Computed values

transition-state theory on rev-vdW-DF2//r²SCAN+rVV10 (no better than guessing on published processes) run on bare NiAl(110) versus methylated amorphous SiO2 (a model of SiOCH), with 2.8 Si-CH3 and 1.4 OH per nm², initial uptake of bis(ethylcyclopentadienyl)ruthenium with no inhibitor, precursor at 10 Pa (remark: this method missed its lab check on sticking probabilities; first steps on ideal surfaces, not a film's selectivity; one patch of a glass that a learned potential made; the slab may have a lower form; this approach missed its lab check on selectivity; uptake on NiAl(110) may be too high; uptake on SiOCH may be too high) finished: base-10 logarithm of the NiAl(110)-to-SiOCH uptake rate ratio at 250 °C = 13.9, base-10 logarithm of the NiAl(110)-to-SiOCH uptake rate ratio at 350 °C = 11.1